DFT results

Task: estimate the HSE06 at r2SCAN's lattice result for B on Si's site in 4H-SiC [P63mc] (4H polytype, charge -1, C3v symmetry).
Answer: mean distance from B to 4 C neighbours (for the defect's B) 1.767 Å